Calculated properties

When the (1 1 0) face of Hf-Ti-In compound Hf3TiIn (Cmcm) (film 8.1 angstroms in thickness) is calculated with r²SCAN, the ⟨dNN⟩ is 2.901 Å, the film thickness measured between the outermost atomic centers is 7.514 Å and the shortest nearest-neighbor distance is 2.824 Å. When the (100) surface of Y2CuSe (Cmcm) (15.4 Å film) is calculated with r²SCAN, the ⟨dNN⟩ is 2.797 Å, the film thickness measured between the outermost atomic centers is 14.49 Å and the shortest nearest-neighbor distance is 2.639 Å. When the Ga3AlP3As (0 1 0) surface (Pmm2) (film 9.7 angstroms in thickness) is calculated with HSE, the ⟨dNN⟩ is 2.361 Å, the film thickness measured between the outermost atomic centers is 8.421 Å and the shortest nearest-neighbor distance is 2.319 Å. We ran HSE on the SnGe4Se2Te3 (11-20) surface (R3m) (film 6.2 angstroms in thickness) (remark: doubtful: the cell's symmetry or starting geometry may have kept it from a lower structure) and found that its ⟨dNN⟩ is 2.603 Å, its film thickness measured between the outermost atomic centers is 4.215 Å and its shortest nearest-neighbor distance is 2.315 Å.